With GGA-PBEsol, we obtain for Ga3PAsSb in P3m1 (P3m1 order with 8% unlike pairs) an energy relative to the P3m1 ordering with 33% unlike pairs of -1.286 meV/atom. With HSE06+D3(BJ), we obtain for Zr<sub>3</sub>S<sub>2</sub>Se<sub>2</sub>Te<sub>2</sub> in P-3m1 (P-3m1 order with 17% unlike pairs) (remark: doubtful: it includes the strain energy of another functional's geometry) an energy relative to the P3m1 ordering with 33% unlike pairs of 1.524 meV/atom. Calculations on LiGeBiSe<sub>3</sub> in P3m1 (P3m1 order with 50% unlike pairs) with r²SCAN yield an energy relative to the P3m1 ordering with 33% unlike pairs of 0.648 meV/atom.